Computed values

With SevenNet-0 (machine-learned potential), we obtain for CoCuAl2 [P4/mmm] (remark: doubtful: it relaxed to a cell whose proportions differ from the given one's by over 8%; without LO-TO splitting) a highest phonon wavenumber at q = 0 (without LO–TO splitting) of 294 1/cm.

Calculations on ordered Sn₀.₅Si₀.₅S₂ [P3̄m1] with MACE-MPA-0 (machine-learned potential) yield a ΔEf of 0.0 eV per atom.

Calculations on MgZnSSe [P3m1] with hybrid DFT (HSE06) yield a calculated band-gap energy of 2.9 eV.

With WC, we obtain for ordered Ti₀.₂₅Zr₀.₇₅O₂ [Pmm2] (remark: doubtful: it includes the strain energy of another functional's geometry) a ΔEf of -3.4 eV per atom.

With DFT (PBEsol), we obtain for Fe₂PdPt₃Ni₂ [Pmmm] a unit-cell parameter a of 3.804 Å, a lattice constant b of 3.811 Å, a cell parameter along the c axis of 7.279 Å, a calculated density of 14.49 g/cm3 and an average nearest-neighbour interatomic distance of 2.630 Å.

Calculations on Mo₄Ag [Fmmm] (+3% [010] uniaxial strain) with PET-MAD-S 1.6 (machine-learned potential) yield an average volume per atom of 16 A^3/atom.

Experiment gives Ag8SnSe6 (β', Pmn21) a = 11.07 Å (298 K, on the paper's own axes). Experiment gives unstrained Ag8SnSe6 (Pmn21) a density of 7.01 g/cm³ (298 K, directly measured density). With DFT (PBE), we obtain for low-temperature argyrodite Ag₈SnSe₆ (under biaxial strain of +1.5% in the (001) plane) a unit-cell parameter a of 8.225 Å, a lattice constant b of 8.046 Å, a cell parameter along the c axis of 11.00 Å, a calculated density of 6.642 g/cm3, an average nearest-neighbour interatomic distance of 2.612 Å and a min. Se–1NN distance of 2.557 Å.

With PET-MAD-S 1.6 (machine-learned potential), we obtain for ordered Cd₀.₂₅Zn₀.₇₅Te [Amm2] (+0.8% [001] uniaxial strain) an average volume per atom of 30 A^3/atom.

Calculations on CaMgGe₂Si₂ [R3m] (-4.5% [11̄00] uniaxial strain) with DFT (PBEsol) yield a unit-cell parameter a of 3.730 Å, a cell parameter along the c axis of 29.82 Å, a calculated density of 3.575 g/cm3, an average nearest-neighbour interatomic distance of 2.570 Å, a min. Ge–1NN distance of 2.435 Å and a longest Ge–neighbour distance in the first coordination sphere of 2.470 Å.

Calculations on MgCuP [Pnma] (under biaxial strain of -1% in the (100) plane) with DFT (PBEsol) (remark: without LO-TO splitting) yield a highest phonon wavenumber at q = 0 (without LO–TO splitting) of 348 1/cm.

Calculations on LiAu [I4₁/amd] with DFT (PBEsol) yield an average volume per atom of 16 A^3/atom.

Calculations on Co₄Al₃Si [R3] (under biaxial strain of +1.6% in the (0001) plane) with DFT (LDA) yield a calculated band-gap energy of 0.0 eV.

With EAM (force field), we obtain for gamma-TiAl [P4/mmm] (+2% axial strain along [100] at fixed cross-section) a strain energy of 4.539 meV/atom and a uniaxial normal stress (compression negative) of 4.152 GPa.

Calculations on Ru₂HgSi [P4/mmm] (-2.4% [110] uniaxial strain) with DFT (PBE) yield an average DOS within approximately ±0.2 eV of the Fermi level of 1.072 states/eV per atom and an average Fermi velocity of 3.165 10⁵ m/s.

With DFT (PBE), we obtain for TlTaO₄ [Cmc2₁] (under biaxial strain of +0.8% in the (001) plane) a unit-cell parameter a of 3.784 Å, a lattice constant b of 16.54 Å, a cell parameter along the c axis of 5.551 Å, a calculated density of 8.591 g/cm3, an average nearest-neighbour interatomic distance of 2.050 Å and a min. Tl–1NN distance of 2.298 Å.

Calculations on ordered MoSe₀.₅Te₁.₅ [P3m1] (+1% [112̄0] uniaxial strain) with PET-MAD-S 1.6+D3(BJ) (machine-learned potential) yield a strain energy of 1.021 meV/atom and a uniaxial normal stress (compression negative) of 1.327 GPa.

In the lab, Hf3N4 (cubic Th3P4 type, I-43d) shows a band gap of 1.8 eV (nearly direct; spectroscopy combined with theory, soft X-ray spectroscopy). With DFT (LDA), we obtain for spinel Hf₃N₄ a calculated band-gap energy of 0.8 eV.

Calculations on Fe₆SnAs [P6̄m2] (under biaxial strain of -3% in the (0001) plane) with SCAN yield a magnetization M of 1.9 μ_B/atom.

Calculations on NaSr₃BiO₆ [R3̄c] (+2.4% [11̄00] uniaxial strain) with DFT (PBE) yield an avg. transverse strain εT of -0.603 %.

Calculations on AuCoSn2 [P3m1] with DFT (PBEsol) yield an average volume per atom of 19 A^3/atom.

With DFT (PBEsol), we obtain for a 2D form of SnS (remark: without LO-TO splitting) a highest phonon wavenumber at q = 0 (without LO–TO splitting) of 297 1/cm.

With r2SCAN+D3(BJ), we obtain for antifluorite Li2Se [Fm-3m] a calculated band-gap energy of 3.5 eV.

Calculations on ordered In₁.₅Al₀.₅O₃ [R3] with DFT (r2SCAN) (remark: without LO-TO splitting) yield a highest phonon wavenumber at q = 0 (without LO–TO splitting) of 650 1/cm.

With PBE0@PBE, we obtain for BeY₃PS₄ [P4̄3m] (under biaxial strain of -1.5% in the (001) plane) a calculated band-gap energy of 3.1 eV.